First-principles data

compound & case & theory & charge on the Si atom from Hirshfeld population analysis (HPA) [e] & Hirshfeld charge per I atom [e] & Hirshfeld spin population on the Si atom & Hirshfeld atomic spin population of each I \\
\hline
gaseous SiI3 & name: triiodosilyl radical & ωB97X-D3(BJ) & 0.14 & -0.04 & 0.56 & 0.15 \\